DFT results

compound & symmetry & theory & result \\
\hline
Ba₂PtNiSb₂ & P6̄m2 & GGA-PBEsol & c13 31.86 GPa; c33 75.60 GPa; c44 24.89 GPa; maximum atom-resolved spin moment 0.161 μ_B; polycrystalline Poisson's ratio ν (Hill average) 0.324; longitudinal sound speed in the polycrystalline material 3.507 km s⁻¹ \\
Hf₄WCN₄ & I4mm & r²SCAN & electronic density of states near the Fermi level (within about 0.2 eV) 0.335 states/eV per atom \\